First-principles data

Task: estimate the DFT-LDA result for a (110) film of K2CuO2 (about 11 Å thick (on the ordered crystal's own axes), with Co for the outermost Cu) (remark: doubtful: the run may have ended in a false, metastable or unconverged electronic or spin state).
Answer: magnetic moment 0.28 μB per atom

Task: estimate the MS0 result for InGaAl4Se6 (space group No. 8).
Answer: hole mass (harmonic mean over directions) 1.543 m_e

Q: What does GGA-PBEsol give for Pd5Cd (space group No. 12)?
A: The density of states within about 0.4 eV of the Fermi level is 1.196 states/eV per atom, the shear modulus (Hill average) is 55.59 GPa, the Young's modulus (Hill average) is 151.2 GPa, the Poisson's ratio (Hill average) is 0.360, the longitudinal speed of sound in a polycrystal is 4.643 km/s and the transverse speed of sound in a polycrystal is 2.172 km/s.

Q: What does HSE give for Ag substituting for Au (12-fold site) in MgAu5Bi (space group P4/mmm) (1 in 20)?
A: The substitution energy is 0.18 eV.